Simulation summary

F2 Mg5 O10 V6 (P4/mmm, no. 123), (0 0 1) surface plane; r2SCAN+U; surface energy: 1.13 J/m2
Co1 Ni1 Sc2 (Fm-3m, no. 225), (3 3 1) surface plane; r2SCAN+rVV10; surface energy: 2.07 J/m2
Cd1 N2 Ti1 (Pna2_1, no. 33), (2 1 0) surface plane; r2SCAN (remark: may be polar); surface energy: 1.68 J/m2
Al1 Co2 Ge2 (P-3m1, no. 164), (11-20) surface plane, spin-paired calculation; r2SCAN; surface energy: 1.39 J/m2
Cd1 In1 (P4/nmm, no. 129), (0 0 1) surface plane; r2SCAN+rVV10; surface energy: 0.51 J/m2
ZnAl2GeN4 (I-4), (102) surface; r2SCAN; surface energy: 2.26 J/m2
Ge1 O1 Tm1 (R-3m, no. 166), (01-12) surface plane; r2SCAN; surface energy: 1.08 J/m2
Al2 Hg1 P4 Si1 (I-42m, no. 121), (1 0 3) surface plane; r2SCAN; surface energy: 0.96 J/m2